DFT results

Zn3Al in No. 123, Cu substituting for Zn (next to 4 Al and 8 Zn), 1 in 24 / HSE06 / N(E) within ~0.4 eV of EF 0.263 states/eV per atom
NbSnS3Se in P3m1 / rVV10 / N(E) within ~0.4 eV of EF 0.387 states/eV per atom